With DFT-r2SCAN, we obtain for ZrTiVN<sub>4</sub> (Cmc2<sub>1</sub>) a formation energy of -1.53 eV/atom.

With optPBE-vdW, we obtain for Hf<sub>2</sub>RuSi<sub>2</sub> (C2/m) (remark: doubtful: it includes the strain energy of another functional's geometry) a formation energy of -0.78 eV/atom.